compound; space group; system; method; remark; result
MgIrIn(001) surface; Pmmm, no. 47; -; DFT-r2SCAN; -; vacuum work function 4.14 eV
LaNi2PtB(011) surface; Imma, no. 74; NSP calculation; DFT-r2SCAN; -; vacuum work function 3.29 eV
BiSeCl; Pnma, no. 62; -; G0W0@r2SCAN (with r2SCAN's spin-orbit coupling added); -; "calculated smallest direct gap from G0W0 with spin-orbit coupling 2.21 eV; calculated G₀W₀+SOC gap difference E_g(direct) − E_g(fundamental) 0.00 eV"
CaNiGe2(110) surface; Cmcm, no. 63; -; DFT-r2SCAN; -; "E_ad of H using r²SCAN -0.064 eV; DFT-r2SCAN CO adsorption energy -1.26 eV; r2SCAN adsorption energy of H relative to that of CO 1.20 eV"
Ag2CdSnTe4; I-42m, no. 121; H interstitial (H_i); a hydrogen-like model (on r2SCAN's band mass); a hydrogen-like estimate; "donor level below the CBM 0.01 eV; depth of the deepest CTL from the closest band edge 0.01 eV"
Ta4MoC4(001) surface; I4/m, no. 87; -; RPA, on RPBE's structures; -; ΔE_ads of CO at the RPA level -1.70 eV
Ru3AuAl4(112) surface; Pmmm, no. 47; -; DFT-r2SCAN; -; surface formation energy 2.11 J/m2
In2AlN3; Cmc21, no. 36; Pd-on-Al substitution (PdAl); r2SCAN, against HSE06's band edges; -; "donor level below the CBM 0.86 eV; depth of the deepest CTL from the closest band edge 0.86 eV"